Computed values

Crystal	Space group	System	Theory	Remark	E_form [eV]
TaFe4Al3	P4/mmm	neutral Al vacancy (next to 5 Al, 8 Fe and 1 Ta), 32-atom cell, from the pure elements	GGA-PBEsol	doubtful: the cells may be in different spin or electronic states, so their differences needn't come from the stated change	3.74